| Compound | Symmetry | Theory | Electronic density of states at the Fermi level N(E_F) [per eV per atom] |
|---|---|---|---|
| Sc4Rh5Cu | P4/mmm | r²SCAN | 0.39 |